Calculated properties

Task: estimate the DD-r2SCANH with spin-orbit coupling result for RbNaTa2O6 (space group C2/m, monoclinic).
Answer: calculated band gap 6.54 eV

Q: What does r2SCAN give for Li2YInO4 (space group I-4m2)?
A: The electronic permittivity is 3.79, the lowest optical vibration at Γ is 24 cm⁻¹, the highest vibration at Γ, with the longitudinal shift is 686 cm⁻¹ and the mean frequency of the polar vibrations is 28 cm⁻¹.

Task: estimate the r2SCAN result for KPtSbO4 (space group Pnma, orthorhombic).
Answer: volume 16.7 Å³/atom

Q: What does r2SCAN+rVV10 give for BeCdSiP4 (space group I-4, tetragonal)?
A: The calculated band gap is 0.74 eV.

Q: What does r2SCAN give for Pd6As (space group P4/mmm, tetragonal)?
A: The formation energy is -0.23 eV/atom.

As measured, Li3As (P63/mmc) has a formation enthalpy of -340 kJ/mol.
Task: estimate the HSE06 result for Li3As (space group P6_3/mmc, hexagonal).
Answer: formation energy -0.80 eV/atom

Q: What does r2SCAN give for PtBeSi (space group C2221)?
A: The density is 9.60 g/cm³, the energy above competing phases is 15 meV/atom and the states at Fermi level is 0.36 per eV per atom.

Task: estimate the HSE06 result for UO2Br2 (space group I4/mmm, tetragonal).
Answer: calculated least direct gap 2.54 eV

Task: estimate the r2SCAN result for CaCd2TeO6 (space group P21/c).
Answer: volume 12.7 Å³/atom

Q: What does r2SCAN+rVV10 give for CsSrAsS4 (space group Pnma)?
A: The volume is 29.2 Å³/atom.

Q: What does a learned potential, which relaxed it where DFT didn't give for YIr3Be2 (space group P6/mmm, hexagonal)?
A: The volume, as a learned potential alone relaxes it is 14.21 Å³ per atom, the formation energy, as a learned potential alone relaxes it is -0.682 eV per atom and the energy above rivals, as a learned potential alone relaxes it is 31 meV per atom.

Task: estimate the PBE result for Pt4Ag4Cd (space group I4/mmm, tetragonal).
Answer: density 14.48 g/cm³, energy above competing phases 69 meV/atom, cohesive energy 3.70 eV/atom and states at Fermi level 0.44 per eV per atom